We ran r2SCAN on P substituted for Si at the Σ3 (112)[1$\bar{1}$0] STGB in cubic fluorite-type CoSi$_2$ (substituted for Si where the boundary is most open, one solute atom per 1.04 nm² of grain boundary) (remark: not checked against measurements) and found that its impurity segregation energy with respect to a substitutional lattice site in bulk CoSi$_2$ (negative if bound) is 0.12 eV.
When H2 adsorbed on Ru(0001) precovered with 1.3 dmbd per nm² (1.59 nm² cell, dmbd: 2,3-dimethylbutadiene) is calculated with optB88-vdW//rev-vdW-DF2 (remark: the same calculation in rev-vdW-DF2 missed its lab check on clean surfaces; it may split as it lands; the clean surface's cell may differ in width), the change in adsorption energy relative to the clean surface (positive = weaker binding) is 0.05 eV.
We ran PBE0-D3(BJ) on r²SCAN+rVV10 geometries on the reaction Hf-O + CH3OH → Hf-OCH3 + H-O of one molecule with one Hf-O bond in amorphous HfO2 (at one 1.92 Å bond picked for a low transition state, with the attacked Hf bonded to 7 O, and the leaving O to 2 Hf at an angle of 113° to the bond) (remark: the same calculation in r2SCAN+rVV10 missed its lab check on reaction energies; a learned potential made the glass; other bonds change too; the search is unsure in glasses with a metal; the molecule falls apart with no barrier; the attacked bond doesn't fully break) and found that its energy change on reaction, starting from the free gas and the gas-free glass (negative when favoured) is -0.39 eV.
We ran r²SCAN+rVV10//rev-vdW-DF2 on the reaction MoCp(CO)2(NO)* → Mo(CO)2(NO)* + (Cp)* on Mo(110) precovered with 1.7 (Cp) per nm² (periodic surface cell of 1.75 square nanometres) (remark: the same calculation in rev-vdW-DF2 missed its lab check on clean surfaces' barriers; an adsorbed state may be short-lived; it may split as it lands; the barrier may be too high, as the path starts above the reactants' lowest state) and found that its forward barrier E$_a$,fwd, referenced to the adsorbed reactant is 3.03 eV.
When La on Mg's site in MgO in Fm-3m (charge +1, no free-carrier scattering, 1e20 defects/cm³) is calculated with r²SCAN + T-matrix and Boltzmann transport (remark: this method missed its lab check on dopants that give free carriers; the defect's scattering is probably a little low), the mean defect-induced phonon scattering rate at 2 THz is 3.3 ns⁻¹, the mean defect-induced phonon scattering rate at 3 THz is 59 ns⁻¹, the mean defect-induced phonon scattering rate at 4 THz is 400 ns⁻¹, the mean defect-induced phonon scattering rate at 6 THz is 91 ns⁻¹, the mean defect-induced phonon scattering rate at 8 THz is 170 ns⁻¹ and the mean defect-induced phonon scattering rate at 12 THz is 240 ns⁻¹.
When an O atom (bonded to 2 Si at 1.61 to 1.63 Å with an angle of 148°; 1.3 Å into the amorphous SiO2 from the interface at the N face (000-1) of GaN) in a stack of SiO$_2$ on polar-face GaN is calculated with HSE06 ΔSCF (remark: atoms' shifts narrowly missed their lab check; one small model of the interface), the core-level shift (CLS) of O 1s from its mean binding energy at interior sites of the amorphous SiO$_2$ is -0.28 eV.
We ran B2GP-PLYP-D3(BJ)//ωB97X-D3(BJ) on the gas-phase dissociation MoCpH2 → MoH2 + Cp (remark: not checked against measurements) and found that its BDE at 0 K is 3.64 eV.
We ran r²SCAN ΔSCF on an O atom (neighbours Ga at 1.85 Å (which has 4 O), Zn at 2.10 Å (4 O), In at 2.22 Å (5 O), In at 2.25 Å (5 O)) in amorphous InGaZnO4 of low density (5.24 g/cm³) (defect-free, quenched sample 7) (remark: not checked against measurements; a learned potential made the glass) and found that its ΔBE(O 1s) relative to the O mean in the defect-free film is -0.06 eV.
We ran ωB97M-V//ωB97X-D3(BJ) on the gas-phase ion-pair formation e⁻ + CH2(SiMe3)2 → (CH3)3SiCH2Si(CH2)(CH3)2⁺ (rearranged) + H⁻ + e⁻ (parent molecule: bis(trimethylsilyl)methane) (remark: not checked against measurements) and found that its minimum energy thermochemically required for the reaction at 0 K is 9.29 eV.
We ran RPBE ΔSCF on r²SCAN+rVV10 geometries on an O atom (in CO; bonded to C, and to Ta of the surface) of reacted CO (turned into CNO (with N from the slab, on Ta)) on bare cubic TaN(100), distorted (coverage 0.65 per nm²) (remark: its lab check passed, but had no case like this; the thin slab distorts; the surface is metastable, as it has a lower form; includes a rearrangement of the slab; the slab is probably too thin, so it may be 0.4 eV off; other products may be lower) and found that its O 1s core-level binding energy (CLBE, Fermi-level reference, aligned to one measured peak) is 533.49 eV.
When migration of the manganese interstitial in cubic diamond (C) (path: the lowest for long-range travel, charge 0) is calculated with r2SCAN (remark: a change of spin could lower the barrier; this method missed its lab check), the lowest principal value of the migration dipole tensor, P$_{saddle}$ − ⟨P$_{ground}$⟩ with the ground state averaged over its orientations (positive when it dilates the lattice) is -28.7 eV, the intermediate principal value of the saddle-point elastic dipole tensor relative to the orientation-averaged ground state (positive = expansive) is 21.1 eV and the highest principal value of the activation elastic dipole tensor (saddle point minus orientation-averaged ground state, positive for expansion) is 21.1 eV.
We ran PBE0-D3(BJ)/SMD//B3LYP-D4 on hydrolytic Si–O bond scission in water for the SiH$_2$(OSiH$_3$)–OSiH$_3$ cluster model of hydrogen silsesquioxane (HSQ) (neat H₂O, associative path, 3 added explicit H₂O) (remark: this method missed its lab check; in ωB97M-V/SMD it lies below a neighboring minimum, so is no barrier from that side) and found that its ΔG(isolated reactants → TS3) at 25 °C with Si-O bond breaking and H transfer in TS3 is 62.2 kJ/mol.